We ran r2SCAN on r2SCAN+rVV10 geometries on intact adsorbed Ti(OiPr)4 on amorphous Al$_{2}$O$_{3}$ with a surface OH density of 7.2 nm⁻² (coverage 0.45 per nm²) (remark: one small patch, and a learned potential made the glass; the surface is metastable, as it has a lower form; a bond of the surface opens) and found that its change in the vacuum energy level from the adsorbate-free to the adsorbate-covered surface is -0.65 eV.